Calculated properties

Task: estimate the r2SCAN result for Ag$_{3}$Sn intermetallic [No. 225].
Answer: density 9.67 g/cm³, energy above competing phases 55 meV/atom, cohesive energy 2.91 eV/atom and states at Fermi level 0.22 per eV per atom
Experimentally, Ag3Sn (Cu3Ti type (oP8), Pmmn) has a density of 9.93 g/cm³.

Q: What does r2SCAN+rVV10 give for Tl$_{2}$GeTe$_{3}$ [No. 14]?
A: The density is 7.35 g/cm³, the energy above competing phases is -11 meV/atom and the cohesive energy is 2.94 eV/atom.
Experiment gives Tl2GeTe3 (orthorhombic) a density of 7.61 g/cm³ (single crystal, calculated from lattice parameters, X-ray).

Task: estimate the r2SCAN result for Sc$_{2}$Hf$_{5}$N$_{8}$ (scandium hafnium nitride) [No. 71].
Answer: density 10.08 g/cm³, energy above competing phases 58 meV/atom, cohesive energy 7.15 eV/atom and states at Fermi level 0.13 per eV per atom

Q: What does r2SCAN+rVV10 give for MgCd$_{4}$Se$_{5}$ (magnesium cadmium selenide) [No. 82]?
A: The density is 5.17 g/cm³, the energy above competing phases is 6 meV/atom and the cohesive energy is 2.93 eV/atom.

Q: What does r2SCAN+rVV10 give for Li$_{2}$La$_{2}$Se$_{3}$ (lithium lanthanum selenide) [No. 166]?
A: The density is 5.26 g/cm³, the energy above competing phases is 19 meV/atom, the cohesive energy is 4.71 eV/atom and the states at Fermi level is 0.28 per eV per atom.

Task: estimate the r2SCAN result for TiAlScBeO$_{6}$ [No. 33].
Answer: density 3.84 g/cm³, energy above competing phases 80 meV/atom and cohesive energy 6.63 eV/atom

Task: estimate the r2SCAN+rVV10 result for PdS$_{2}$ (palladium sulfide) [No. 166].
Answer: density 4.83 g/cm³, energy above competing phases 107 meV/atom and cohesive energy 3.77 eV/atom
As measured, PdS2 (orthorhombic, Pbca) has a density of 4.71 g/cm³.

Q: What does r2SCAN give for Li$_{2}$Ir intermetallic [No. 191]?
A: The density is 8.66 g/cm³, the cohesive energy is 3.64 eV/atom and the states at Fermi level is 0.194 per eV per atom.

Q: What does r2SCAN give for NaCu2Ga8 [I4/mmm]?
A: The density is 6.14 g/cm³, the energy above competing phases is 10 meV/atom, the cohesive energy is 3.00 eV/atom and the states at Fermi level is 0.25 per eV per atom.

Q: What does r2SCAN give for SrSn$_{2}$Bi$_{2}$ intermetallic [No. 166]?
A: The density is 7.15 g/cm³, the energy above competing phases is 62 meV/atom and the states at Fermi level is 0.04 per eV per atom.

Q: What does r2SCANh give for Fe$_{4}$O$_{5}$ (iron oxide) [No. 63]?
A: The density is 5.74 g/cm³.

Q: What does r2SCAN give for Hf$_{2}$BeAs$_{2}$ (hafnium beryllium arsenide) [No. 194]?
A: The density is 10.28 g/cm³, the energy above competing phases is 250 meV/atom, the cohesive energy is 5.13 eV/atom and the states at Fermi level is 0.27 per eV per atom.

Q: What does r2SCAN give for Se$_{5}$S [No. 5]?
A: The density is 4.07 g/cm³ and the energy above competing phases is 19 meV/atom.

Task: estimate the r2SCAN result for CaSO$_{4}$ [No. 141].
Answer: density 3.05 g/cm³, energy above competing phases 16 meV/atom and cohesive energy 5.11 eV/atom
In experiments on CaSO4 (Cmcm), the cohesive energy is 2887.8 kJ/mol (298 K, enthalpy of atomisation at 298.15 K). In experiments on CaSO4 (anhydrite, Cmcm), the density is 2.93 g/cm³ (given as specific gravity).

Task: estimate the r2SCAN result for Ta$_{5}$IrSi$_{2}$ (tantalum iridium silicide) [No. 140].
Answer: density 14.75 g/cm³, cohesive energy 7.59 eV/atom and states at Fermi level 0.589 per eV per atom

Task: estimate the r2SCAN result for TiSnO$_{3}$ (titanium tin oxide) [No. 163].
Answer: density 4.42 g/cm³, energy above competing phases 11 meV/atom and cohesive energy 5.84 eV/atom

Task: estimate the r2SCAN result for Rb10Ca2O7 [C2].
Answer: density 3.55 g/cm³, energy above competing phases 91 meV/atom and cohesive energy 3.08 eV/atom

Task: estimate the r2SCAN+rVV10 result for GeSbSe [Cmm2].
Answer: density 5.17 g/cm³, energy above competing phases 60 meV/atom and cohesive energy 3.29 eV/atom

Q: What does r2SCAN give for MgCoCrS$_{4}$ (magnesium cobalt chromium sulfide) [No. 74]?
A: The density is 3.53 g/cm³, the energy above competing phases is 62 meV/atom and the cohesive energy is 4.09 eV/atom.

Task: estimate the PBEsol result for TiV2C3 [P-3m1].
Answer: density 5.66 g/cm³, energy above competing phases 38 meV/atom and states at Fermi level 0.44 per eV per atom

Task: estimate the r2SCAN+rVV10 result for AlSb (aluminum antimonide) [No. 113].
Answer: density 4.03 g/cm³, energy above competing phases 174 meV/atom and cohesive energy 3.33 eV/atom
As measured, AlSb (sphalerite, F-43m) has a density of 4.218 g/cm³. As measured, AlSb (zincblende, F-43m) has a cohesive energy of 3.3 eV per atom.

Task: estimate the r2SCAN+rVV10 result for Na2Sn2Br3Cl3 [R3].
Answer: density 3.42 g/cm³, energy above competing phases 50 meV/atom and cohesive energy 3.13 eV/atom

Q: What does r2SCAN give for LuZrBi$_{2}$ intermetallic [No. 166]?
A: The density is 10.07 g/cm³, the energy above competing phases is 101 meV/atom, the cohesive energy is 4.23 eV/atom and the states at Fermi level is 0.58 per eV per atom.

Q: What does r2SCAN give for SiSeS [No. 122]?
A: The density is 1.58 g/cm³, the energy above competing phases is 21 meV/atom and the cohesive energy is 4.00 eV/atom.
Experimentally, SiSeS (phase not stated) has a density of 2.67 g/cm³ (orthorhombic, shock-synthesised, X-ray density).

Q: What does r2SCAN+rVV10 give for Al2SbTe [P-3m1]?
A: The density is 4.12 g/cm³, the energy above competing phases is 47 meV/atom and the cohesive energy is 3.49 eV/atom.

Q: What does r2SCAN give for MnSc2S4 [Fd-3m]?
A: The density is 3.04 g/cm³, the energy above competing phases is -14 meV/atom and the cohesive energy is 5.20 eV/atom.
When MnSc2S4 (Fd-3m) is measured, the density is 3.03 g/cm³ (spinel).

Q: What does r2SCAN+rVV10 give for VWReSe3S3 [P63]?
A: The density is 7.30 g/cm³, the energy above competing phases is 12 meV/atom and the cohesive energy is 5.07 eV/atom.

Q: What does r2SCAN give for La4O5Te [I-4m2]?
A: The density is 6.19 g/cm³, the energy above competing phases is 67 meV/atom and the cohesive energy is 6.64 eV/atom.

Task: estimate the r2SCAN result for spinel MgGa2O4 [Fd-3m].
Answer: density 5.22 g/cm³, energy above competing phases 20 meV/atom and cohesive energy 5.05 eV/atom
In experiments on it, the density is 5.298 g/cm³ (spinel, X-ray density).

Q: What does r2SCAN+U give for Cs$_{4}$FeRuO$_{6}$ (cesium iron ruthenium oxide) [No. 13]?
A: The density is 5.39 g/cm³ and the energy above competing phases is 38 meV/atom.

Q: What does r2SCAN give for ZnTeO4 [Cmmm]?
A: The density is 6.28 g/cm³, the energy above competing phases is 26 meV/atom and the cohesive energy is 3.74 eV/atom.

Task: estimate the r2SCAN result for CrScBC [No. 186].
Answer: density 4.58 g/cm³, energy above competing phases 98 meV/atom, cohesive energy 5.79 eV/atom and states at Fermi level 0.28 per eV per atom